Calculated properties

Hf₂NiFeO₆ (space group R3) was studied in DFT (PBEsol), where its magnetic moment equals 0.6 μ_B/atom.